Formula & Space group & Case & Method & Remark & Result \\
\hline
decomposition of adsorbed Mo(N(CH$_{3}$)$_{2}$)4 into Mo(CH$_{3}$NCH$_{2}$)(N(CH$_{3}$)$_{2}$)3* plus H* on molybdenum ((321) facet) preloaded with 5.4 CH$_{3}$ per square nanometre & - & slab cell with a surface area of 1.67 nm² & r²SCAN+rVV10//rev-vdW-DF2 & the same calculation in rev-vdW-DF2 missed its lab check on clean surfaces' barriers; the layer rearranges into a higher form than its reference, and a lower one may exist; the search may have missed a lower arrangement of the layer & E$_{TS}$ − E$_{IS}$, with the adsorbed reactant as initial state 0.70 eV; transition-state energy relative to the gas-phase reactant -1.87 eV; E$_{TS}$(covered) − E$_{TS}$(clean), both relative to the gas phase 2.40 eV \\
titanium disilicide & Cmcm & nitrogen interstitial (N$_{i}$), N absorbed from N$_{2}$ gas into its preferred site, coordinated to 3 Si and 2 Ti & r2SCAN & not checked against measurements & energy of solution ΔE$_{sol}$ (ZPE not included) 1.12 eV; solution energy E$_{sol}$ including zero-point energy 1.16 eV \\
Si2N2O & Cmc21 & C on N's site next to a vacancy of N, in its lowest form at each charge & HSE06 & the pair may not be bound; not checked against measurements & double acceptor level (−1/−2) above E$_{v}$ 4.43 eV; dε(-1/-2)/dP, referenced to the VBM 31 meV/GPa; rate of change with pressure of E$_{C}$ − E$_{T}$ for the (-1/-2) level 27 meV/GPa \\
α-cristobalite SiO$_{2}$(101) slab bearing 4.9 single silanols (≡Si-OH) per square nanometer of surface & - & band of the bend of OH bonded to Si (mixed with the Si-O stretch of OH bonded to Si; the higher in wavenumber of 2 such; 2 modes per cell) at the reacting site after the step Hf-O-H* + HfCl4 → Hf-O-HfCl3* + HCl (earlier: HfCl4 binds at O-H and loses Cl as HCl, then H2O replaces the grafted group's Cl with OH, releasing HCl (three times)), 1.6 nm² per periodic cell & PBEsol & not checked against measurements; the product may have lower forms & infrared intensity I$_{⊥}$ (per cell, field perpendicular to the surface plane) 190 km/mol \\
perovskite CaTiO3 with 1 Sr for Ca and 1 Hf for Ti in 8 formula units & - & one quasi-random cell, stress-free, space group P1, pseudocubic axes a ≤ b ≤ c & LDA & not checked against measurements; the perovskite cell's tilts and polarity may come from its cation order; the cell is polar, so this may be a frozen ferroelectric's response; includes local shifts around the defects & P$_{ionic}$ from formal oxidation states 5.9 μC cm⁻² \\
first transition state in the aqueous cleavage of the Ge-O bond of Ge(OH)3-OSiH3 (a cluster model of SiGe's oxide) by HF2⁻ & - & 6 further explicit waters, etchant at 1 mol/L, associative path; at this point: Ge-F forms & B3LYP-D4/C-PCM & - & d(Ge–O) for the bond to the leaving group 1.794 Å; magnitude of the unstable-mode frequency 119 1/cm; incipient Ge–F bond length 2.444 Å; entering group–reaction centre–leaving group angle 177 ° \\
HCOOH(ads) → COOH(ads) + H(ads) on Me-amd-precovered (3.1 nm⁻²) Ru(0001) & - & 1.59 nm² cell, Me-amd: N,N'-dimethylacetamidinate & rev-vdW-DF2 & not checked against measurements & ΔE of reaction with adsorbates at infinite separation -0.87 eV \\
cleavage of AlCl2I* into AlCl2* + I* on a D0₂₃ ZrAl3(110) slab terminated by Al & - & - & rev-vdW-DF2 & the saddle is mainly another motion than the bond's breaking & stretched Al-I bond length in the TS geometry (bond breaking) 2.76 Å; absolute value of the transition-state imaginary frequency, frozen slab 12 1/cm; q$_{Bader}$(ads) at the TS -1.19 e; ZPE(TS) − ZPE(reactant state) 0.00 eV \\
monoclinic ZrO2 & P21/c & La on Zr's site next to Ta on Zr's site, in its lowest form at each charge & r2SCAN & the supercell may bias an open shell's anisotropy; not checked against measurements & lowest principal elastic dipole moment at charge -1 and E$_{F}$ = E$_{v}$ (positive sign: defect expands the lattice) 8.4 eV; intermediate principal value of the elastic dipole tensor (positive = expansive) for charge state -1, Fermi level at the VBM 13.5 eV; P$_{max}$(q = -1, E$_{F}$ = E$_{VBM}$), largest eigenvalue of the elastic dipole tensor (positive = expansion) 18.1 eV \\
bare hexagonal La$_{2}$O$_{3}$(0001) & - & ordered monolayer of the amine C8H19N (R-NH2 → RNH2*, R = octyl), Γ = 4.99 molecules nm⁻², 2/cell & rev-vdW-DF2 & - & n(gauche) for the tail bonds 0 per cell; avg. no. of bonds to substrate 1 per molecule; average adsorbate–substrate bond length d(N–La) 2.87 Å \\
clean GaN(10$\bar{1}$0) & - & surface N atom (bonded to H and 3 Ga; level with the adsorbate-free surface's top heavy atom) beside reacted H2O2 (split into HO2 (on Ga) and H (on N)), at a coverage of 1.01/nm² & r²SCAN ΔSCF on r²SCAN+rVV10 geometries & its lab check passed, but had no case like this; other products may be lower & N 1s core ionization energy (relative to the vacuum level of the surface with no adsorbate, calibrated using one experimental peak) 402.74 eV; binding energy offset of the nitrogen 1s photoemission peak from the substrate's own peak 0.95 eV; initial-state N 1s chemical shift referenced to the substrate signal 0.23 eV; N 1s XPS shift due to final-state effects, measured from the substrate's own peak 0.72 eV \\
parallel bilayer ZnBr$_{2}$ (CdI$_{2}$ prototype) in the eclipsed AA stacking AbC AbC & - & site order: bottom to top, uppercase = anion & r²SCAN+rVV10 & not checked against measurements & vacuum-aligned VBM (top-side vacuum, at fractional distance 0.24 from Γ to M) -7.320 eV; proportion of the valence-band-edge state localised in layer 1 from the bottom 50 %; proportion of the valence-band-edge state localised in layer 2 from the bottom 50 %; E$_{CBM}$(M) − E$_{vac}$ (top side) -3.345 eV; CBM weight on layer 1 from the bottom 50 %; CBM weight on layer 2 from the bottom 50 % \\
clean Ag(111) surface after uptake of 13.9 Br atoms/nm² & - & 0.86 nm² slab cell & r²SCAN+rVV10 & a rebuilt layer, which a real surface needn't reach & mean Bader charge per added bromine atom bonded to 3 Ag -0.45 e; d_Br-Ag (avg.), added Br bound to 3 Ag 2.669 Å \\
single Ta atom on free-standing monolayer 1H-MoSe$_{2}$ with a V_MoSe3 vacancy complex (one Mo and three neighbouring Se, cut from the upper face) & - & - & r²SCAN+rVV10 & not checked against measurements; a trap on the path costs more to leave; leaving the opening costs more & permeation barrier through the sheet from the upper side, relative to the adsorption site where the atom lands 0.96 eV; through-sheet diffusion barrier from below, starting at the landing site 1.18 eV \\
reaction Cu(P(CH3)3)(Cp)* → Cu(Cp)* + P(CH3)3* on Al-terminated θ-CuAl2(001) precovered with 21.9 Cu per nm² & - & slab cell with a surface area of 1.83 nm² & harmonic transition-state theory on RPBE//rev-vdW-DF2 & an adsorbate's ring lies on the surface, and has nearly left its metal; it may split as it lands; the layer has a lower arrangement that the search missed; the layer is metastable; may be too fast, as any rise to the separated fragments isn't counted & log₁₀ of the forward rate constant k$_{f}$ (s⁻¹) at 200 °C 9.8; log₁₀ of the forward rate constant k$_{f}$ (s⁻¹) at 300 °C 10.2; log₁₀ of the forward rate constant k$_{f}$ (s⁻¹) at 400 °C 10.5 \\
an intermediate of the gas-phase ligand exchange Rh(CH2CHCH2)3 + Al(N(CH3)2)3 → Rh(CH2CHCH2)2(N(CH3)2) + Al(CH2CHCH2)(N(CH3)2)2 & - & singlet, with both the old and the new bonds & PBE0-D3(BJ)//ωB97X-D3(BJ) & not checked against measurements & relative enthalpy ΔH at 298 K (isolated reactants taken as zero) -34.8 kJ mol⁻¹ \\
ZrSi2 & Cmcm & Nb on Si's site, the lowest of the inequivalent sites & optB86b-vdW on r²SCAN geometries & not checked against measurements & Nb impurity formation energy, referenced to bulk Nb and bulk Si 1.47 eV \\
H–Si(100)(2×1) with one Si–H bond per dimer atom & - & band of the antisymmetric C-H stretch of CH3 bonded to C (the lower in wavenumber of 2 such; 4 modes per cell) at the reacting site after the step Si-H* + Ir(acac)3 → Si-Ir(acac)2* + Hacac, 1.2 nm² per periodic cell & PBEsol & not checked against measurements; the product may have lower forms & infrared intensity I$_{⊥}$ (per cell, field perpendicular to the surface plane) 4.9 km/mol \\
Mg at the coincidence interface of Ru(0001) with β-Si$_{3}$N$_{4}$(0001) & - & Γ = 1/1.58 atoms/nm², 25:3 interface supercell, twisted by 30°, Si$_{3}$N$_{4}$ lattice strained 2.6% and 2.6% & r2SCAN & this method missed its lab check; an idealized interface, with no sites tried inside the Si3N4; the fracture surfaces are metastable; includes a transfer of charge that parted faces wouldn't have & Rice-Wang change in cleavage work per impurity atom (negative when embrittling), impurity left on the Si$_{3}$N$_{4}$ side of the cleaved interface -0.56 eV; ΔW$_{sep}$/A, solute on the Si$_{3}$N$_{4}$ fracture surface -0.06 J/m² \\
Pd_3 on TiN(111):O, with O in all sites of the next N layer & - & lowest-energy structure found, unreacted with the surface & RPBE & the same calculation in r2SCAN+rVV10 missed its lab check; an idealized termination & E$_{b}$/n relative to isolated adatoms (positive = attractive) 0.41 eV; energy to remove one atom from the cluster as an isolated adatom 0.97 eV; cluster binding energy per atom with respect to atoms in vacuum (> 0 if bound) 1.26 eV \\
zircon (ZrSiO$_{4}$) & - & aluminum-vacancy pair (Al$_{Si}$–V$_{O}$), lowest-energy configuration for each charge state & r2SCAN & the supercell may bias an open shell's anisotropy; not checked against measurements & gradient of formation energy against tensile biaxial strain, (001) plane, charge +2, p-type limit (E$_{F}$ at VBM) -94 meV/%; rate of change of the formation energy with uniaxial-stress tensile strain along [100], q = +2, Fermi energy at the valence band edge, lowest value over orientations -66 meV/%; strain coefficient of the formation energy (tension positive) for uniaxial loading along [100] with free lateral relaxation, most positive over orientations, charge +2, Fermi level at E$_{V}$ -24 meV/% \\
R3m InGaZnO$_{4}$ with 11.1% of the Ga atoms replaced by P (1.4×10²¹ cm⁻³) & - & crystal with separate Ga and Zn layers, neutral dopants in a periodic supercell, undoped r2SCAN lattice parameters, C$_{s}$ site symmetry, without SOC & TASK on r²SCAN geometries & not checked against measurements; another form is close in energy, and other methods may prefer it & electron Fermi energy referenced to the conduction band edge 1.793 eV \\
one added water molecule (whole or as two hydroxyls) in amorphous In-Ga oxide (In:Ga = 1:5) & - & at a site beside a void where it rests at charge 0 as two hydroxyls, with O bonded to Ga at 1.94 Å, In at 2.18 Å, In at 2.62 Å, and O bonded to Ga at 2.06 Å, In at 2.15 Å & HISS & a learned potential made the glass; not checked against measurements, and a related check on crystals missed; one site in one model; includes a lasting rearrangement of the glass & reaction energy for dissociation of the molecule into two hydroxyls -0.36 eV \\
Ni$_{2}$Al$_{3}$ & P$\bar{3}$m1 & rhodium diffusion via vacancies, substituting for Al, as a complex with a vacant Al site & r2SCAN & this method missed its lab check & E$_{a}$ for diffusion at constant c$_{v}$ 1.01 eV \\
amorphous In-Zn oxide (In:Zn = 1:2) & - & Zn atom (bonded to 4 O; 2.92 Å from the defect) at an O vacancy (charge 0; the missing O was bonded to 2 In and 2 Zn; nearest metals In at 1.5 Å, Zn at 1.9 Å, Zn at 2.4 Å, In at 2.5 Å and Zn at 2.9 Å) & HSE06 on r²SCAN geometries & such values missed their lab check; a learned potential made the glass; includes a lasting rearrangement of the glass & ⁶⁷Zn C_Q 21.0 MHz \\
bare Co(0001) slab & - & surface Co atom (bonded to 9 Co, and to Ta of the adsorbate; 0.1 Å below the adsorbate-free surface's top heavy atom) beside intact adsorbed TaCl5, at a coverage of 1.19/nm² & r²SCAN+rVV10 & - & shortest Co–Co bond length 2.31 Å; largest bonded Co–Co distance 2.50 Å; d(Co–Ta_ads) 2.41 Å \\
a-GaZnO (Ga:Zn = 2:1) & - & Zn atom (bonded to 4 O; 3.56 Å from the defect) at an O vacancy (charge 0; the missing O was bonded to 2 Ga and 1 Zn; nearest metals Ga at 1.2 Å, Ga at 1.5 Å, Zn at 2.7 Å, Ga at 3.5 Å and Zn at 3.6 Å) & HSE06 on r²SCAN geometries & such values missed their lab check; a learned potential made the glass; includes a lasting rearrangement of the glass; the sign means little, as η is near 1 & ⁶⁷Zn C_Q 10.8 MHz \\
scandium trialuminide & Pm$\bar{3}$m & F atoms randomly occupying interstitial sites, c = 2.9/100 per lattice site & r²SCAN on PBEsol geometries & the interstitials may not be on their most stable site & estimated relative weight of Sc states in the Fermi-level PDOS 69 %; estimated relative weight of Al states in the Fermi-level PDOS 30 %; estimated relative weight of F states in the Fermi-level PDOS 1 % \\
reaction Co(tmeda)Cl2* → Co(CH3N(CH2)CH2CH2N(CH3)CH3)Cl2* + H* on Si-terminated CoSi2(111) precovered with 2.7 N(CH3)2 per nm² & - & 1.49 nm² cell, tmeda: tetramethylethylenediamine & rev-vdW-DF2 & further bonds break past the saddle & stretched C-H bond length in the TS geometry (bond breaking) 1.58 Å; absolute value of the transition-state imaginary frequency, frozen slab 1288 1/cm; q$_{Bader}$(ads) at the TS -1.09 e; ZPE(TS) − ZPE(reactant state) -0.19 eV \\
transition state of the gas-phase protolysis TaH3Cp2 + HBr → TaH2Cp2Br + H2 & - & S = 0 pathway & ωB97X-D3(BJ) & - & abs(ν$_{imag}$) 493 1/cm; additional inter-reactant Ta–H bond distance 2.62 Å; MBO of the extra Ta–H bond between the two reactants 0.14; net Hirshfeld charge on the first reactant moiety 0.51 e \\
hydroxylated (0001) surface of α-Al$_{2}$O$_{3}$ at a bridging OH coverage of 15.3 nm⁻² & - & band of the O-H stretch of OH bonded to two Al (one mode per cell) at the reacting site after the step O-H* + RuCp2 → O-Ru(C5H5)* + CpH, 1.4 nm² per periodic cell & r²SCAN+rVV10 & the product may have lower forms & avg. bond length (stretching bonds) 0.961 Å; Cartesian harmonic force constant k coupling the two atoms along their bond 49.3 eV/Å² \\
rocksalt MgO with 1 Nb_Mg and 3 Li_Mg per 16 f.u. & - & lowest arrangement found, stress-free, space group Fmm2, pseudocubic axes a ≤ b ≤ c & PBEsol & not checked against measurements; includes local shifts around the defects & average polar shift of Mg in the a direction 0.000 Å; mean Mg polar displacement ⟨u$_{b}$⟩ 0.006 Å; average Mg polar off-centering along c 0.006 Å; P$_{ionic}$ from formal oxidation states 1.2 μC cm⁻² \\